Computed values

[PBE] lutetium tantalate (space group P4̄m2) (remark: doubtful: it includes the strain energy of another functional's geometry): formation energy per atom = -2.97 eV atom⁻¹
[r2SCAN] Fe3Co2Ni (space group Cmmm) (remark: doubtful: it includes the strain energy of another functional's geometry): formation energy per atom = -0.13 eV atom⁻¹
[PBE] Ge₂Si₂TaZr (space group C2): formation energy per atom = -0.42 eV atom⁻¹
[PBE+D3(BJ)] WS3 (space group P-421m): formation energy per atom = -0.24 eV atom⁻¹
[PBE] BrClCs₂I₄Sn (space group I4mm): formation energy per atom = -1.19 eV atom⁻¹
[revPBE] KLuO₆Zr₂ (space group Pmm2) (remark: doubtful: it includes the strain energy of another functional's geometry): formation energy per atom = -2.96 eV atom⁻¹
[PBE] GeMo₃NbSi₃ (space group Pm) (remark: doubtful: it includes the strain energy of another functional's geometry): formation energy per atom = -0.23 eV atom⁻¹
[r²SCAN+D3(BJ)] GaInSSe (space group Cm) (remark: doubtful: it includes the strain energy of another functional's geometry): formation energy per atom = -0.66 eV atom⁻¹
[LDA] Al₂PtRh (space group P4/mmm): formation energy per atom = -1.03 eV atom⁻¹
[r2SCAN] Fe₂InTm (space group Fm3̄m) (remark: doubtful): formation energy per atom = 0.24 eV atom⁻¹
[rVV10] Al₄CoIrNi₂ (space group Pmmm) (remark: doubtful: it includes the strain energy of another functional's geometry): formation energy per atom = -0.68 eV atom⁻¹
[PBE] SSe₅W₃, nanosheet: formation energy per atom = -0.61 eV atom⁻¹
[PBE+U] F₇MnNaZn₂ (space group Imma): formation energy per atom = -2.76 eV atom⁻¹
[PBEsol] MoNbSe₈V₂ (space group Pmmm) (remark: doubtful: it includes the strain energy of another functional's geometry): formation energy per atom = -0.49 eV atom⁻¹
[PBEsol] O₆SiSnZn₂ (space group R3) (remark: doubtful: it includes the strain energy of another functional's geometry): formation energy per atom = -1.90 eV atom⁻¹
[SCAN] CMo₂Nb₂O₃ (space group P3m1) (remark: doubtful: it includes the strain energy of another functional's geometry): formation energy per atom = -1.08 eV atom⁻¹